Task: estimate the r2SCAN result for K2Pt8P in Amm2.
Answer: crystallographic density Dx 13.64 g cm⁻³, E_hull (compound itself excluded from the hull) 41 meV/atom, cohesive energy of the solid 4.89 eV atom⁻¹ and electronic density of states at the Fermi level N(EF) 0.58 per eV per atom

Task: estimate the r2SCAN+rVV10 result for Sr2Sn in P-62m.
Answer: crystallographic density Dx 4.27 g cm⁻³, E_hull (compound itself excluded from the hull) 35 meV/atom and cohesive energy of the solid 3.17 eV atom⁻¹
Measurements on Sr2Sn (NiSiTi type, Pnma) find a density of 4.29 g/cm³ (X-ray diffraction).

Q: What does r2SCAN+rVV10 give for ilmenite MgSnO3?
A: The crystallographic density Dx is 5.68 g cm⁻³, the E_hull (compound itself excluded from the hull) is 5 meV/atom and the cohesive energy of the solid is 5.12 eV atom⁻¹.

Task: estimate the r2SCAN result for Ga3BN4 in P1.
Answer: crystallographic density Dx 5.50 g cm⁻³ and cohesive energy of the solid 4.86 eV atom⁻¹

Task: estimate the r2SCAN result for Hf3N4 in Fd-3m.
Answer: crystallographic density Dx 10.63 g cm⁻³, E_hull (compound itself excluded from the hull) 17 meV/atom and cohesive energy of the solid 7.32 eV atom⁻¹
As measured, Hf3N4 (cubic (c-Hf3N4), I-43d) has a density of 13.06 g/cm³.

Task: estimate the r2SCAN+U result for V3As2O9 in P4bm.
Answer: crystallographic density Dx 4.04 g cm⁻³

Q: What does r2SCAN+rVV10 give for SrCaNi2B2N2 in P21/m?
A: The crystallographic density Dx is 4.98 g cm⁻³, the E_hull (compound itself excluded from the hull) is 19 meV/atom, the cohesive energy of the solid is 5.45 eV atom⁻¹ and the electronic density of states at the Fermi level N(EF) is 0.12 per eV per atom.

Task: estimate the r2SCAN result for Ni2Ir3Pt3 in P4/mmm.
Answer: crystallographic density Dx 19.25 g cm⁻³, E_hull (compound itself excluded from the hull) 36 meV/atom, cohesive energy of the solid 6.01 eV atom⁻¹ and electronic density of states at the Fermi level N(EF) 1.00 per eV per atom

Task: estimate the r2SCAN result for Hf3Ru2Ga2 in I4/mmm.
Answer: crystallographic density Dx 12.01 g cm⁻³, cohesive energy of the solid 5.86 eV atom⁻¹ and electronic density of states at the Fermi level N(EF) 0.534 per eV per atom

Q: What does r2SCAN give for Ir2Pt2Cu in P-3m1?
A: The crystallographic density Dx is 19.56 g cm⁻³, the E_hull (compound itself excluded from the hull) is 103 meV/atom, the cohesive energy of the solid is 5.89 eV atom⁻¹ and the electronic density of states at the Fermi level N(EF) is 0.82 per eV per atom.

Task: estimate the PBEsol result for MgIn2Te4 in I-4.
Answer: crystallographic density Dx 5.25 g cm⁻³ and E_hull (compound itself excluded from the hull) -7 meV/atom
In experiments on MgIn2Te4 (β-Cu2HgI4 type, I-42m), the density is 5.39 g/cm³.

Task: estimate the r2SCAN result for PdPt5 in P-3m1.
Answer: crystallographic density Dx 19.66 g cm⁻³, E_hull (compound itself excluded from the hull) 17 meV/atom, cohesive energy of the solid 5.42 eV atom⁻¹ and electronic density of states at the Fermi level N(EF) 1.65 per eV per atom